Calculated properties

[PBEsol+DMFT] rhombohedral Ir₃Ti₂Sc₂ (R3̄m), uniaxial [11̄00] strain of +1.5%: calculated band gap = 0.0 eV
[AM05] hexagonal GaW₃C₂ (P6₃/mmc), under an applied pressure of 4 GPa: calculated band gap = 0.0 eV
[evGW0@r2SCAN] monoclinic B₂ClBr₅ (Pm): calculated band gap = 7.3 eV
[HSE06] zircon-type YbAsO₄, uniaxial ε_[001] = +3%, ε⊥ = 0 (remark: 4f levels left out): calculated band gap = 5.7 eV
[TM] monoclinic PtPdB (P2/m): calculated band gap = 0.0 eV
[r²SCAN] tetragonal HfZrPb₂O₆ (P4mm): calculated band gap = 2.6 eV
[HSE06] matlockite-type GdOCl: calculated band gap = 6.0 eV
[HSE06] orthorhombic TiZrRb₄P₄ (I222): calculated band gap = 1.2 eV